Computed values

When rock-salt NbC [Fm-3m] is calculated with GGA-PBE, the C44 is 167.5 GPa. Measurements on NbC (Fm-3m) find a C44 of 150 GPa (rock salt, single crystal). When wurtzite AlAs [P63mc] is calculated with GFN1-xTB (tight binding), the C44 is 22.03 GPa, the isotropic Poisson ratio (VRH) is 0.320, the theoretical Vickers hardness (Hv, empirical model) is 4.140 GPa, the longitudinal wave velocity of the polycrystalline aggregate is 5.157 km s⁻¹, the transverse sound velocity vt of the polycrystalline aggregate is 2.651 km s⁻¹ and the Debye temperature from elastic wave velocities is 317.0 K. Measurements on AlAs (F-43m) find a longitudinal speed of sound of 5.7 km/s (approximate, derived from GaAs/AlAs superlattice line frequencies with elastic model, along growth axis, Raman folded acoustic phonons). Measurements on AlAs (sphalerite, F-43m) find a microindentation hardness of 5 GPa (50 g load) and a Debye temperature of 417 K. Measurements on AlAs (zincblende, F-43m) find a Poisson's ratio of 0.3. When ordered Ga0.875Al0.125P0.25As0.75 [#146] is calculated with PET-OMat-S+D3(BJ) (machine-learned potential), the C44 is 46.06 GPa, the isotropic Poisson ratio (VRH) is 0.228, the theoretical Vickers hardness (Hv, empirical model) is 6.891 GPa, the longitudinal wave velocity of the polycrystalline aggregate is 4.969 km s⁻¹, the transverse sound velocity vt of the polycrystalline aggregate is 2.950 km s⁻¹ and the Debye temperature from elastic wave velocities is 356.4 K. When Zn2CdS2Te [#156] is calculated with Stillinger-Weber (force field), the C44 is 26.31 GPa.